Calculated properties

the study of a defect in DD-RSH-CAM (with r²SCAN+rVV10's lattice and size correction) gives a missing selenium atom in HgCd2Se3 (space group No. 9) a distance of the anion vacancy's deepest level from a band edge, by DD-RSH-CAM of 0.22 eV and a defect's donor level by DD-RSH-CAM, below the conduction-band bottom of 0.22 eV.

a hydrogen-like model (on r²SCAN+rVV10's band mass) predicts that a missing antimony atom in In3GaSb4 (space group No. 121) (remark: a hydrogen-like estimate) has a distance of the anion vacancy's deepest level from a band edge, by DD-RSH-CAM of 0.00 eV and a defect's donor level by DD-RSH-CAM, below the conduction-band bottom of 0.00 eV.